Simulation summary

[HSE06-D3//r2SCAN+rVV10] HfCp(NMe2)3 adsorbed on amorphous SiO2 with 4.1 Si-CH3 per nm², non-dissociative adsorption, θ = 0.69 nm⁻² (remark: not checked against measurements; one small patch, and a learned potential made the glass): energy of adsorption, negative when adsorption is favorable = -0.89 eV
[CCSD(T)-corrected RPA+rSE//r2SCAN+rVV10] ZrCl₄ adsorbed on silicon (100)-(2×1) terminated with one Cl per dimer atom, non-dissociative adsorption, θ = 0.85 nm⁻² (remark: not checked against measurements): energy of adsorption, negative when adsorption is favorable = -0.36 eV